First-principles data

ordered In0.25Ga0.75P (P3m1, no. 156) by r²SCAN => volume per atom 21.6 Å^3/atom
Hf2N6TiZr3 (P3m1, no. 156), -2.4% biaxial strain parallel to (0001) by GGA-PBEsol => strain component in the direction normal to (0001) 2.033 %